DFT results

MgHg4Se2Te3 [I-4m2] / HSE06 / m_e*: 0.04 m₀
BaLuCuSe3 [Cmcm] / PBEsol / m_e*: 0.55 m₀
Sc2InAlN4 [Cmmm] / PBEsol (remark: doubtful) / m_e*: 0.28 m₀
Al7NP3As3 [R3m] / PBEsol (remark: doubtful: the gap is so narrow that the bands may be inverted) / m_e*: 0.16 m₀
ordered Sn0.75Ge0.25S [Pm] / rVV10 / m_e*: 0.27 m₀
CuAlTe2 (copper aluminium ditelluride) [Pm] / r2SCAN+D3(BJ) (remark: doubtful) / m_e*: 0.50 m₀
Cu2MgSiS2Te2 [Fmm2] / PBEsol / m_e*: 0.23 m₀
Cs2CdGeS4 [I-4] / LDA / m_e*: 0.38 m₀
MgAg2HfTe4 [I-42m] / PBEsol / m_e*: 0.69 m₀
Hf2TiSiC4 [P3m1] / LDA / m_e*: 0.50 m₀
ordered CaS0.8Se0.2 [I4/mmm] / LDA (remark: doubtful) / m_e*: 0.37 m₀
PbAg2Se2 [P-3m1] / vdW-DF2 / m_e*: 0.14 m₀